First-principles data

Crystal & System & Theory & Remark & Result \\
\hline
BP (F-43m) with 6.25% of the B atoms replaced by Sn (2.7×10²¹ cm⁻³) & periodic array of neutral dopants, at the undoped r2SCAN lattice, no spin-orbit coupling & LAK on r2SCAN geometries & the same calculation in HSE06 missed its lab check & optical effective mass of the undoped host in the rigid-band approximation at the same electron concentration 0.452 m₀; unscreened plasmon energy of the undoped host at matched electron density in the rigid-band approximation (RBA) 2.86 eV \\
InAlP2 (P-4m2) containing 1.4×10²¹ Sn atoms/cm³ in place of 12.5% of the In atoms & ordered alloy, periodic array of neutral dopants, at the undoped r2SCAN lattice, no spin-orbit coupling & DFT-r2SCAN & the same calculation in HSE06 missed its lab check; the sampled k-points may miss some valleys & electron effective mass from the plasma frequency (undoped host in jellium, same n) 0.445 m₀; intraband plasma frequency of the pure host at equal electron doping with a homogeneous neutralizing background 2.05 eV \\
heavily Mg-doped InAlP2 (P-4m2) with 3.12% substitution on the In sublattice (3.4×10²⁰ cm⁻³) & ordered alloy, periodic array of neutral dopants, at the undoped r2SCAN lattice, no spin-orbit coupling & LAK on r2SCAN geometries & the same calculation in HSE06 missed its lab check & hole optical mass from rigid-band filling of the pure host to the same carrier concentration 0.636 m₀; unscreened intraband plasma energy ħω_p of the dopant-free host with the Fermi level rigidly shifted to the same hole density 0.859 eV \\
Cl-doped cubic SrTiO3 (Pm-3m) with 2.08% of the O sites substituted (1.0×10²¹ cm⁻³) & periodic array of neutral dopants, at the undoped r2SCAN lattice, no spin-orbit coupling & HSE06 on r2SCAN geometries & this method missed its lab check; forms that distort the whole host were lower & optical effective mass of the undoped host in the rigid-band approximation at the same electron concentration 0.692 m₀; unscreened plasmon energy of the undoped host at matched electron density in the rigid-band approximation (RBA) 1.45 eV \\